First-principles data

Zr(NEtMe)4 adsorbed on hydroxylated bixbyite In2O3(111), with 3.4 bridging OH per nm², coverage 0.56 per nm², reacted: ZrC12H33N4 (with H from the surface, on O)
functional: HSE06-D3//r2SCAN+rVV10
remark: not checked against measurements; other products may be lower
energy of reactive adsorption from the gas phase, negative for exothermic adsorption: -2.31 eV

Cl2 adsorbed on bare rutile SnO2(110), coverage 0.78 per nm², reacted: split into Cl (on O) and Cl (on Sn), 1 Cl-Cl bond opened
functional: rev-vdW-DF2//r2SCAN+rVV10
remark: not checked against measurements; depends on the slab's thickness; other products may be lower
energy of reactive adsorption from the gas phase, negative for exothermic adsorption: -1.10 eV

nitrogen adatom on germanium (110) whose top-layer atoms each carry one hydrogen atom, coverage 0.74 per nm², reacted: NH2 (with H2 from the surface, on Ge)
functional: ωB97M-V//r2SCAN+rVV10
remark: not checked against measurements; other products may be lower
energy of reactive adsorption from the gas phase, negative for exothermic adsorption: -4.67 eV

hexafluoroacetylacetone in its enol form on a pristine GaN(10-10) surface, coverage 1.01 per nm², reacted: split into C5HO2F6 (on Ga and N) and H (on N), 1 O-H bond opened
functional: rev-vdW-DF2//r2SCAN+rVV10
remark: not checked against measurements; other products may be lower
energy of reactive adsorption from the gas phase, negative for exothermic adsorption: -3.57 eV

acetylacetone (enol) adsorbed on β-Si3N4(10-10) with 4.5 NH2 and 4.5 NH per nm², coverage 0.76 per nm², reacted: split into C5H7O2 (unbound) and H (on N), 1 O-H bond opened
functional: ωB97M-V//r2SCAN+rVV10
remark: not checked against measurements; other products may be lower
energy of reactive adsorption from the gas phase, negative for exothermic adsorption: -1.10 eV

BCl3 on F/H-terminated AlN(10-10) (one F atop every surface Al, one H atop every surface N), coverage 1.08 per nm², reacted: split into BFCl2 (with F from the surface, unbound) and Cl (on Al), 1 B-Cl bond opened
functional: RPBE-D3//r2SCAN+rVV10
remark: not checked against measurements; other products may be lower
energy of reactive adsorption from the gas phase, negative for exothermic adsorption: -0.64 eV

adsorbed CF2 on a bare monoclinic ZrO2 (001) surface, coverage 0.93 per nm², reacted: split into CF (on O and Zr) and F (on Zr), 1 C-F bond opened
functional: HSE06-D3//r2SCAN+rVV10
remark: not checked against measurements; the surface is metastable, as it has a lower form; other products may be lower
energy of reactive adsorption from the gas phase, negative for exothermic adsorption: -4.39 eV

CF2 adsorbed on hydroxylated α-Al2O3(0001), with 5.1 terminal OH and 5.1 bridging OH per nm², coverage 0.73 per nm², reacted: CHF2 (with H from the surface, on O)
functional: ωB97M-V//r2SCAN+rVV10
remark: not checked against measurements; other products may be lower
energy of reactive adsorption from the gas phase, negative for exothermic adsorption: -2.99 eV

O3 adsorbed on α-cristobalite SiO2(101) with 4.9 OCH3 per nm², coverage 0.61 per nm², reacted: split into CH2O (with CH2 from the surface, unbound) and O2 (unbound), 1 O-O bond opened
functional: HSE06-D3//r2SCAN+rVV10
remark: not checked against measurements; other products may be lower
energy of reactive adsorption from the gas phase, negative for exothermic adsorption: -3.68 eV

InMe3/Ru(10-10) adsorption system with no coadsorbates, coverage 1.09 per nm², reacted: split into InCH3 (on Ru) and 2 × CH3 (on Ru), 2 In-C bonds opened
functional: vdW-DF2
remark: the same calculation in r2SCAN+rVV10 missed its lab check
energy of reactive adsorption from the gas phase, negative for exothermic adsorption: -2.99 eV

dicobalt hexacarbonyl tert-butylacetylene adsorbed on bare TiN(111), ending in Ti, coverage 0.68 per nm², reacted: split into Co2C12H9O6 (on Ti) and H (on Ti), 1 C-H bond opened
functional: vdW-DF2
remark: the same calculation in r2SCAN+rVV10 missed its lab check; other products may be lower
energy of reactive adsorption from the gas phase, negative for exothermic adsorption: -11.76 eV

Hf(NMe2)4 adsorbed on Pt(111), with a quarter layer of O in fcc hollows (2×2), coverage 0.94 per nm², reacted: split into HfC8H23N4 (on O and Pt) and H (on Pt), 2 C-H bonds opened and 1 N-H bond formed
functional: r2SCAN+rVV10
remark: not checked against measurements; other products may be lower
energy of reactive adsorption from the gas phase, negative for exothermic adsorption: -3.95 eV